DFT results

Task: estimate the vdW-DF-C09 result for CaF6Mn in No. 225.
Answer: maximum site-projected spin moment 2.583 μ_B

Task: estimate the PBEsol+SOC result for ordered FrNiBr1.5Cl1.5 in No. 166.
Answer: near-Fermi-level density of states (DOS, window half-width ≈ 0.2 eV) 0.645 states/eV per atom, maximum site-projected spin moment 0.466 μ_B and highest atom-resolved orbital moment m_L in absolute value 0.091 μ_B

Task: estimate the mBJ result for ordered LuInSe0.5S2.5 in No. 8.
Answer: theoretical minimum vertical band gap 1.557 eV

Q: What does CHGNet 0.3.0 (machine-learned potential) give for LaNi7O12 in No. 204?
A: The V/N is 10 Å³/atom.